Simulation summary

Ni-Rh-Al compound NiRhAl<sub>4</sub> (P3m1, trigonal) / PBEsol / optical reflectivity at a wavelength of 589 nm: 68.16 % / refractive index at 589 nm: 2.185 / k (589 nm): 4.160 / refractive index at 193 nm: 0.830 / k (193 nm): 2.089